First-principles data

At the PBEsol level, elpasolite Cs2LiYCl6 (Fm-3m) (+1% uniaxial strain along [110]) shows a conduction-band effective mass of 1.24 m_0. According to PBEsol, orthorhombic Ge2N2O (Cmc21) (uniaxial strain ε = -1.5% along [001]) has a conduction-band effective mass of 0.32 m_0. According to mBJ, β-K2CO3 (remark: doubtful) has a conduction-band effective mass of 2.44 m_0. According to PBEsol, rhombohedral Sc2In2AlN5 (scandium indium aluminum nitride) (R3m) has a conduction-band effective mass of 0.40 m_0. At the LDA level, rhombohedral ScInO3 (scandium indium oxide) (R3c) shows a conduction-band effective mass of 0.40 m_0. According to PBE, monoclinic HfSnSi2O8 (P2) (ε_biax = +2% in the (010) plane) has a conduction-band effective mass of 0.45 m_0. At the rev-vdW-DF2 level, orthorhombic ordered W0.25Mo0.75Se2 (Pmm2) (ε_biax = -1.5% in the (010) plane) (remark: doubtful) shows a conduction-band effective mass of 0.58 m_0. According to PBE, monoclinic AlInGa4N6 (aluminum indium gallium nitride) (Cm) (+2.25% shear deformation between [100] and [010]) has a conduction-band effective mass of 0.16 m_0. When MoS2 (P63/mmc) is measured, the electron mass is 0.85 m_e (approximate, electron-doped surface layer, density of order 1e13 cm-2, ARPES). According to PBE+D3(BJ), 3R-MoS2 (R3m) (+2.4% uniaxial strain along [11-20], other dimensions held) (remark: doubtful) has a conduction-band effective mass of 0.68 m_0. At the PBE level, monoclinic SbTaCl8 (P2) shows a conduction-band effective mass of 2.20 m_0. At the LDA level, tetragonal RbBF4 (P4/mbm) (remark: doubtful: it relaxed to a cell whose proportions differ from the given one's by over 8%) shows a conduction-band effective mass of 0.52 m_0. At the MS2 level, tetragonal SrCaTi2O6 (strontium calcium titanium oxide) (I-42m) (remark: doubtful) shows a conduction-band effective mass of 0.85 m_0.